First-principles data

Formula & Space group & Case & Theory & Result \\
\hline
Cs$_4$SSe & R-3m, No. 166 & point defect Se$_{\mathrm{S}}^{0}$, 24-atom simulation cell & r2SCAN & average outward movement of the atoms coordinating the defect site 0.059 Å; largest atomic shift in the host crystal 0.064 Å \\
Cd$_3$Ni & Pm-3m, No. 221 & (111) surface plane, 7.1 Å thin film & r2SCAN & work function φ 4.4 eV \\